Simulation summary

MS1 gives a (112̄0)-oriented surface of barium hydride nitride (Ba₂NH) [P3̄m1] (9.6 Å film) a surface formation energy of 0.5 J m-2.
rev-vdW-DF2 gives BrCl₇Ga₂O₂Ta₂ [P1] an average Br nearest-neighbor distance of 2.609 Å.
HSE06 gives a neutral boron monovacancy (V(B)) (site 2 of 2) in B₂Bi₂Rh₆Sn₃ [P6̄2m] (26-atom cell) a D(E) averaged from about 0.4 eV below to about 0.4 eV above EF of 0.313 states/eV per atom.
PBEsol gives Cs₂I₅Tl₃ [C2/m] a calculated bandgap energy of 2.6 eV.
MACE-MPA-0+D3(BJ) (machine-learned potential) predicts that Bi₄GeSnTe₈ [Cm] has a G_Hill of 16.52 GPa, a Hill-averaged Young's modulus of 43.59 GPa and a Poisson's ratio νH in the Hill approximation of 0.320.
r²SCAN+D4 predicts that a neutral aluminum monovacancy (V(Al)) (site 2 of 8) in Al₈N₇P [Cm] (32-atom cell, from the pure elements) (remark: doubtful: it includes the strain energy of another functional's geometry) has a defect formation energy of 5.0 eV.
TM predicts that a neutral Pt vacancy (next to 10 Pt and 2 Sc) in ScPt7 [Fm-3m] (32-atom cell) has a D(E) averaged from about 0.4 eV below to about 0.4 eV above EF of 0.938 states/eV per atom.
HISS predicts that lithium at the copper position (Li(Cu)) (4-fold site) in Al₄Cu₃La₂Pd [C222] (1 in 9) has a D(E) averaged from about 0.4 eV below to about 0.4 eV above EF of 0.525 states/eV per atom.